Simulation summary

With DFT-HSE06, we obtain for Ir at the Pb position in Pb₂ZrTiO₆ in R3m (substitutional site 3a, coordination number 9 with O ligands, mean bond length at the site 2.77 Å) (remark: a lower state may be missing) a FWHM at 300 K of the luminescence from electron capture by a centre of charge 0 of 0.61 eV. Calculations on Sc at the Ge position in rutile GeO₂ in P4₂/mnm with DFT-HSE06 (remark: not checked against measurements) yield a FWHM at 300 K of the luminescence from electron capture by a centre of charge 0 of 0.72 eV.